Calculated properties

compound & space group & system & theory & remark & surface formation energy [J/m^2] & experimental value \\
\hline
(10-13)-oriented hexagonal GaTiV surface & P6$_{3}$/mmc & - & PBEsol & - & 2.36 & - \\
(0001)-oriented trigonal FeIr$_{2}$ surface & P-3m1 & - & r2SCAN & - & 1.84 & - \\
(311)-oriented orthorhombic FeNi$_{2}$ surface & Cmmm & - & r2SCAN & - & 2.23 & - \\
SrCa2LaMnFeNb2O12 & Cc & (310) surface & r2SCAN & may be polar & 1.05 & - \\
(031)-oriented orthorhombic Fe$_{6}$Mn$_{2}$Ta surface & Imm2 & - & r2SCAN & - & 2.40 & - \\
(100)-oriented tetragonal Ni$_{9}$Sn surface & P4/mmm & - & r2SCAN & - & 2.22 & - \\
MnTh2N3 & Immm & (110) surface & r2SCAN & - & 1.38 & - \\
(105)-oriented tetragonal FeGe$_{2}$Ni$_{5}$ surface & I4$_{1}$/amd & - & r2SCAN & - & 1.83 & - \\
(201)-oriented monoclinic silicon(IV) oxide surface & C2 & - & r2SCAN+rVV10 & - & 1.15 & SiO2 (amorphous): mean surface energy 0.26 J/m² (296 K, total surface energy (enthalpy), heat of solution) \\
(102)-oriented tetragonal Al$_{2}$CoV surface & P4/mmm & - & r2SCAN & - & 1.91 & - \\
Ni2NbSn & Fm-3m & (221) surface, no spin & r2SCAN & - & 1.65 & - \\
(100)-oriented monoclinic BaTe$_{4}$Ti$_{2}$ surface & P2/m & - & r2SCAN+rVV10 & - & 0.38 & - \\
(021)-oriented monoclinic MnO$_{8}$Tc$_{3}$ surface & P2 & - & r2SCAN & - & 1.47 & - \\
(112)-oriented orthorhombic gallium sesquitelluride surface & Imm2 & - & r2SCAN & may be polar & 0.33 & - \\
Co2Be & I4/mcm & (321) surface & r2SCAN & - & 2.67 & - \\
(100)-oriented spinel zinc aluminum sulfide surface & - & - & r2SCAN & - & 0.65 & - \\
(0001)-oriented trigonal AlO$_{2}$Pt$_{3}$ surface & P-3m1 & - & r2SCAN & - & 1.42 & - \\
(106)-oriented tetragonal P$_{2}$SZn$_{4}$ surface & P4$_{3}$2$_{1}$2 & - & r2SCAN+rVV10 & - & 0.77 & - \\
(110)-oriented orthorhombic B$_{6}$LiSi surface & Cmce & - & r2SCAN & - & 2.48 & - \\
BiMnO3 & P63cm & (10-10) surface & r2SCAN+rVV10 & - & 0.34 & - \\
MnCo2P & Fm-3m & (331) surface & r2SCAN & - & 1.90 & - \\
(0001)-oriented trigonal O$_{6}$PbTeTi surface & P-31c & - & r2SCAN & - & 0.38 & - \\
(110)-oriented orthorhombic Cr$_{6}$Ge$_{6}$HfTi$_{5}$ surface & Amm2 & - & r2SCAN & - & 1.98 & - \\
(01-18)-oriented rhombohedral CrFe$_{4}$Mn$_{3}$Ti$_{3}$Zr surface & R3m & - & r2SCAN & - & 2.41 & - \\
CsFeO2 & Ima2 & (011) surface & r2SCAN+U & may be polar & 0.77 & - \\
(02-1)-oriented triclinic AuBr$_{4}$F$_{24}$NaNb$_{4}$ surface & P-1 & - & r2SCAN+rVV10 & perhaps lowered by a distortion & 0.32 & - \\
(111)-oriented monoclinic Be$_{3}$Mn$_{12}$Nb$_{8}$Zn surface & P2/m & NSP calculation & PBEsol & - & 3.23 & - \\
V6InGa & P4/mmm & (001) surface & r2SCAN & - & 2.26 & - \\
(210)-oriented B20 cobalt monosilicide surface & - & NSP calculation & r2SCAN & - & 2.29 & - \\
FeCoAl2 & P4/mmm & (103) surface & r2SCAN & - & 2.34 & - \\
(101)-oriented tetragonal CdS$_{4}$Y$_{2}$ surface & I-4m2 & - & r2SCAN & - & 0.72 & - \\
(110)-oriented tetragonal Ba$_{8}$O$_{27}$Ta$_{9}$ surface & P4/mmm & - & r2SCAN & - & 1.15 & - \\